α-cristobalite SiO2(101) with a single-silanol density of 4.9 nm⁻², band of the O-H stretch of weakly hydrogen-bonded OH bonded to Si (the higher in wavenumber of 2 such; 2 modes per cell) at the reacting site before the step O-H* + GaMe3 → O-GaMe2* + CH4, in-plane cell area of 1.6 nm² / r2SCAN+rVV10 (remark: such values missed their lab check in r2SCAN+rVV10) / intensity-weighted mean harmonic frequency: 3773 cm^-1 / harmonic frequency with H replaced by D: 2747 cm^-1
wurtzite gallium(III) nitride, (Be_Ga–F_N) defect complex, charge +1, Cs symmetry, local vibrational mode: the highest of 5 / RPBE at r2SCAN's lattice / harmonic frequency: 814 cm^-1
clean Si(100)-p(2×2) with buckled dimers, band of the skeletal bend at N bonded to two C, Hf and Si (mixed with the skeletal bend at Si bonded to N and three Si; Hf-N stretch of N bonded to two C, Hf and Si; one mode per cell) at the reacting site after the step HfCp(NMe2)3 → Hf(C5H5)(NMe2)2* + NMe2*, in-plane cell area of 1.2 nm² / r2SCAN+rVV10 (remark: the product may have lower forms) / harmonic vibrational frequency: 492 cm^-1 / harmonic frequency with H replaced by D: 453 cm^-1
β-Si3N4(0001) with 6.0 NH2/nm² and 6.0 NH/nm², band of the antisymmetric N-H stretch of NH2 bonded to Hf (one mode per cell) at the reacting site before the step N-Hf(NH2)(NMe2)2* + NH3 → N-Hf(NH2)2(NMe2)* + HNMe2 (earlier: Hf(NMe2)4 binds at N-H and loses NMe2 as HNMe2, then NH3 replaces the grafted group's NMe2 with NH2, releasing HNMe2), in-plane cell area of 1.5 nm² / rev-vdW-DF2 (remark: such values missed their lab check in r2SCAN+rVV10) / harmonic vibrational frequency: 3450 cm^-1
2H-MoS2 [P63/mmc], Re on Mo's site next to interstitial H, 2H polytype, at the measured lattice, charge 0, Cs symmetry, local vibrational mode: the 2nd highest of 3, a bend or wag of H across its bond to S / RPBE / harmonic frequency: 800 cm^-1
zinc-blende GaAs [F-43m], Si on Ga's site next to Zn on Ga's site, charge 0, Cs symmetry, local vibrational mode: the 2nd highest of 3 / PBEsol at r2SCAN's lattice / ω_harm (64-site cell, 1 k-point): 367 cm^-1
wurtzite AlN [P63mc], Sc on Al's site next to interstitial N, charge 0, Cs symmetry, local vibrational mode: the only one, mainly a stretch of N-N / HSE06 at r2SCAN's lattice / harmonic frequency: 1375 cm^-1
monoclinic zirconium oxide, (Si_Zr–Si_Zr) defect complex, charge +1, C1 symmetry, local vibrational mode: the highest of 3, mainly a stretch of O-Si / HSE06 at r2SCAN's lattice (remark: its lab check passed, but had no case like this) / ω_harm (72-site cell, 1 k-point): 928 cm^-1
2H-tungsten disulphide, (N_S–Ta_W) defect complex, 2H polytype, at the measured lattice, charge 0, Cs symmetry, local vibrational mode: the 3rd highest of 4 / r²SCAN / harmonic frequency: 586 cm^-1 / localised-mode wavenumber in the harmonic approximation for ¹⁵N rather than ¹⁴N on the defect's N site: 567 cm^-1
4H-carborundum [P6_3mc, #186], (C_Si–C_Si) defect complex, 4H polytype, charge +1, C1 symmetry, local vibrational mode: the 3rd highest of 5, mostly of atoms other than the defect's C and C, in a phonon gap / HSE06 at r2SCAN's lattice (remark: its lab check passed, but had no case like this) / harmonic frequency: 720 cm^-1
diamond-cubic Ge [Fd-3m], B on Ge's site next to interstitial O, at the measured lattice, charge -1, C1 but nearly Cs symmetry, local vibrational mode: the highest of 5, shared by the defect's O and B / HSE / ω_harm (64-site cell, 1 k-point): 1171 cm^-1
zincblende indium(III) phosphide [F-43m, #216], (O_P–P_In) defect complex, charge +1, C3v symmetry, local vibrational mode: the highest of 7 found about its light atoms, 2-fold degenerate / PBEsol at r2SCAN's lattice (remark: further local modes may be missing) / ω_harm (64-site cell, 1 k-point): 421 cm^-1
zinc-blende GaP [F-43m], O on P's site next to O on P's site, charge -2, C1 symmetry, local vibrational mode: the 3rd highest of 5, shared by the defect's O and O / r²SCAN (remark: the cell may be too small) / harmonic frequency: 462 cm^-1 / ω_harm (64-site cell, 1 k-point): 467 cm^-1 / harmonic frequency with ¹⁸O replacing ¹⁶O at both O sites of the defect: 439 cm^-1
hydroxylated monoclinic HfO2(-111) with terminal and bridging OH densities of 2.3 and 2.3 nm⁻² respectively, band of the Mo-C stretch of C bonded to Mo and O (the higher in wavenumber of 2 such; one mode per cell) at the reacting site after the step Mo(CO)6 → Mo(CO)5* + CO, in-plane cell area of 1.3 nm² / GGA-PBEsol (remark: such values missed their lab check in r2SCAN+rVV10; the product may have lower forms) / harmonic vibrational frequency: 490 cm^-1
Ru(0001) with no preadsorbed species, band of the Al-C stretch of CH3 bonded to Al (one mode per cell) at the reacting site before the step AlMe2* → AlMe* + Me* (earlier: AlMe3 monomer dissociates at its bond to Me), in-plane cell area of 1.0 nm² / GGA-PBEsol (remark: such values missed their lab check in r2SCAN+rVV10; one Me had left the Al atom beforehand, which the equation doesn't show; other bonds also changed, which the equation doesn't show) / harmonic vibrational frequency: 646 cm^-1
W(110) with no preadsorbed species, band of the symmetric W-C stretch of C bonded to O, Ru and three W (mixed with the Ru-C stretch of C bonded to O, Ru and three W; one mode per cell) at the reacting site after the step Ru(dmbd)(CO)3 → Ru(dmbd)(CO)2* + CO* (dmbd = 2,3-dimethylbutadiene), in-plane cell area of 1.1 nm² / rev-vdW-DF2 (remark: such values missed their lab check in r2SCAN+rVV10; the product may have lower forms) / harmonic vibrational frequency: 597 cm^-1
amorphous InGaZnO4 with 6.9 OH per nm², band of the C-C stretch of CH3 bonded to C (mixed with the rock of CH3 bonded to C; the lower in wavenumber of 2 such; 2 modes per cell) at the reacting site after the step O-H* + Si(OEt)4 → O-Si(OEt)3* + EtOH, 1.2 nm² cell / rev-vdW-DF2 (remark: such values missed their lab check in r2SCAN+rVV10; one small patch, and a learned potential made the glass; the product may have lower forms) / intensity-weighted mean harmonic frequency: 921 cm^-1
cubic calcium difluoride, (O_F–Va_F) defect complex, charge -1, C2v symmetry, local vibrational mode: the 2nd highest of 3 / PBEsol at r2SCAN's lattice / harmonic frequency: 455 cm^-1
hexagonal La2O3 [P-3m1], N on O's site, charge +4, at a 4-fold site of O, C1 but nearly Cs symmetry, local vibrational mode: the 2nd highest of 3, an asymmetric O-N-O stretch / r²SCAN (remark: its lab check passed, but had no case like this) / harmonic frequency: 879 cm^-1 / localised-mode wavenumber in the harmonic approximation for ¹⁵N rather than ¹⁴N on the defect's N site: 861 cm^-1
clean α-Al2O3(0001) surface, gain peak (mostly the symmetric N-C stretch of CH3 bonded to N) in the infrared difference spectrum (after less before, reacting groups only, field normal to the surface, 20 cm-1 line width) of the step SiMe2(NMe2)2 → SiMe2(NMe2)* + NMe2*, in-plane cell area of 1.4 nm² / r2SCAN+rVV10 (remark: such values missed their lab check in r2SCAN+rVV10; other bonds also changed, which the equation doesn't show; the product may have lower forms) / harmonic vibrational frequency: 1001 cm^-1
CuAu-I ordered InGaAs2 [P-4m2], C on As's site next to Te on As's site, In and Ga in alternate (001) planes (the real alloy is mostly random), charge 0, Cs symmetry, local vibrational mode: the 3rd highest of 3 / HSE06 at r2SCAN's lattice / ω_harm (64-site cell, 1 k-point): 520 cm^-1